Simulation summary

According to HISS, CdCuLu in P6₃/mmc has a density of states within about 0.2 eV of the Fermi level of 0.452 states/eV per atom.
At the HSE06 level, ordered In₀.₂₅Al₀.₇₅P in Amm2 (pressure: 6 GPa) shows a calculated smallest direct gap of 2.054 eV.
According to Stillinger-Weber (force field), ZnHg₄S₂Se₃ in Imm2 (remark: without LO-TO splitting) has a highest zone-center phonon frequency of 408 cm⁻¹.
According to r²SCAN+D3(BJ), SiTeI in C2/m has a volume of 35.6 Å³ per atom.
At the GFN1-xTB (tight binding) level, rucklidgeite (Bi₂PbTe₄) shows a volume of 30.3 Å³ per atom.
At the CAM-B3LYP level, CaTlSbI4Br2 in C2 shows a calculated smallest direct gap of 5.475 eV.
At the HSE06 level, Ga₂Fr₂P₂O in C2/m shows a lowest optical phonon at the zone centre (negative if imaginary) of 36.48 cm⁻¹.
According to PBEsol on HSE06 bands+SOC, B₂NP in P4̄m2 ((110) plane strained biaxially by +3%) (remark: doubtful: the k-mesh, or the interpolation on it, may be too coarse) has an electron mobility at 300 K (mean over directions) of 188.9 cm²/(V s), an electron mobility at 300 K (in the strained plane, on average) of 256.3 cm²/(V s), an electron mobility at 300 K (normal to the strained plane) of 54.16 cm²/(V s), a hole mobility at 300 K (mean over directions) of 335.1 cm²/(V s), a hole mobility at 300 K (in the strained plane, on average) of 361.5 cm²/(V s) and a hole mobility at 300 K (normal to the strained plane) of 282.3 cm²/(V s).
According to HSE06+D3(BJ), Bi₄Se₃STe₂ in Pm (remark: doubtful) has a hole mass (harmonic mean over directions) of 0.219 m_e.
According to r²SCAN, InHgBr in F4̄3m has a mean electron effective mass of 0.43 electron masses.
At the SCAN level, cubic dicalcium stannide in Fm3̄m (remark: doubtful: it includes the strain energy of another functional's geometry) shows a formation energy of -0.71 eV per atom.
At the r²SCAN+D3(BJ) level, Ba₂Sb in Fm3̄m shows a formation energy of -1.07 eV per atom.
At the mTASK level, NaGdSe2 in R-3m (-2.4% biaxial strain in the (0001) plane) shows a largest spin moment on one atom of 6.803 μB.
According to GGA-PBEsol, MgPd2Ag in Fm-3m has a resistivity at 300 K of 3.8 μΩ cm.
At the HSE06 level, Ta₂LuLaO₈ in C2 shows a mean distance from Lu to its 8 nearest neighbours of 2.372 Å and a mean distance from La to its 8 nearest neighbours of 2.469 Å.
At the GGA-PBEsol level, SnSr₂ in Fm3̄m (pressure: 2 GPa) shows a calculated smallest direct gap of 0.321 eV.
According to rigid-ion Morse (force field), Ni₂MgO₃ in C2/m has a shear modulus (Hill average) of 110.5 GPa, a Young's modulus (Hill average) of 276.4 GPa, a Poisson's ratio (Hill average) of 0.250, a longitudinal speed of sound in a polycrystal of 7.666 km/s, a transverse speed of sound in a polycrystal of 4.425 km/s and an elastic Debye temperature of 695.5 K.
At the GGA-PBEsol level, silver aluminum sulfide in P3m1 ((112̄0) plane strained biaxially by -0.75%) (remark: without LO-TO splitting) shows a highest zone-center phonon frequency of 449 cm⁻¹.
According to PET-OMAD-S (machine-learned potential), Au2Ag in Immm has a bulk modulus of 140 GPa.
According to HSE06, GeSi3C6 in Cm (at 10 GPa) has a density of states within about 0.2 eV of the Fermi level of 0.106 states/eV per atom.
According to HSEsol, Ni₃CaB in P4mm (lattice fixed to that of CaPt₃B) has a calculated band gap of 0.00 eV.
According to MACE-MPA-0+D3(BJ) (machine-learned potential), SnZrHfBa₃O₉ in P3m1 has a formation energy of -3.20 eV per atom.
At the r²SCAN level, Cd4Hg2Se2Te3S in C2 shows a volume of 31.5 Å³ per atom.
According to HSE06, Ag₂BaGeSSe₃ in P1 (+2% [100] uniaxial strain, lateral dimensions fixed) has a calculated smallest direct gap of 1.456 eV, an energy relative to the unstrained cell of 1.900 meV/atom and a uniaxial stress, positive in tension of 1.115 GPa.